Calculated properties

HfZr2Ir in I-42m was studied in DFT-r2SCAN, where its total spin magnetic moment with spin-orbit coupling equals 0.27 μB per formula unit.
Within DFT-r2SCAN, Ti5C3As2 in #166 is found to have a per-atom electron population of the occupied Ti(3d) states of 2.8, a centre of gravity of the occupied Ti 3d states with respect to the Fermi energy of -2.82 eV, a per-atom electron population of the occupied C(2p) states of 3.4, a centre of gravity of the occupied C 2p states with respect to the Fermi energy of -3.39 eV, a per-atom electron population of the occupied As(4s) states of 1.6 and a centre of gravity of the occupied As 4s states with respect to the Fermi energy of -11.39 eV.
Within r2SCAN+U, Mn3FeSn2(PO4)6 in #1 is found to have an average volume per atom of 12 Å³/atom.
CaAgScSe3 in #63 was studied in DFT-r2SCAN, where its density-of-states mass of conduction electrons equals 1.0 m₀, its CB effective density of states at 300 K equals 2.6e+19 cm^-3, its gap to the next-higher conduction band equals 0.03 eV, its effective mass of holes equals 0.72 m₀, its hole DOS mass mdh equals 1.1 m₀ and its Nv at 300 K equals 2.7e+19 cm^-3.
V2Ag3Sb4 in P63/mmc was studied in DFT-r2SCAN, where its Bader partial charge averaged over V sites equals 0.92 e, its Bader partial charge averaged over Ag sites equals -0.13 e and its Bader partial charge averaged over Sb sites equals -0.36 e.
Within DFT-r2SCAN, SrAu3Al2 in #62 is found to have an electronic DOS at the Fermi energy of 0.39 per eV per atom.
Within DFT-HSE06, Cs2KAt3 in P-3m1 is found to have a calculated direct band gap of 4.02 eV, a bandgap calculated with spin–orbit coupling (SOC) of 3.12 eV and a calculated minimum vertical band gap in the presence of SOC of 3.12 eV.
Within DFT-r2SCAN, InSnF5 in #71 is found to have a zz component of the In electric-field-gradient tensor in its principal axis system of -4.93 ×10²¹ V/m², an In-site field-gradient asymmetry parameter of 0.75, an absolute value of the nuclear quadrupole coupling constant of indium of 92.1 MHz, a frequency of the uppermost In NQR line of 14.6 MHz, a zz component of the Sn electric-field-gradient tensor in its principal axis system of 8.97 ×10²¹ V/m² and a Sn-site field-gradient asymmetry parameter of 0.97.